DFT results

## wurtzite GaN [P6<sub>3</sub>mc], Co<sub>Ga</sub> defect, charge +1, spin 5/2, about C3v symmetry, nucleus: Ga with 4 N at 1.94 to 1.96 Å, 5.2 Å from the atom with the most spin
PBEsol on HSE06 geometries results
remark: the isotropic part lacks core polarization
isotropic hf interaction constant a of ⁶⁹Ga: -1.47 MHz
anisotropic part (A∥ − a<sub>iso</sub>)/2 of the ⁶⁹Ga hyperfine interaction: 0.02 MHz